DFT results

When Sn2CdCaO6 (R3, no. 146) is calculated with HSEsol (remark: doubtful: it includes the strain energy of another functional's geometry), the E_mix (ref. CaSnO3 and CdSnO3, both R-3) is -5.546 meV atom⁻¹.